Computed values

| Crystal | Symmetry | System | Method | Remark | Binding energy (positive for attraction) [eV] |
|---|---|---|---|---|---|
| Cu | Fm-3m | Al-C pair (Al on Cu's site and interstitial C), 108-site supercell, 4.04 Å apart, sharing 1 host neighbour, C beside 6 Cu | r2SCAN | not checked against measurements; may not be converged with the k-mesh | 0.012 |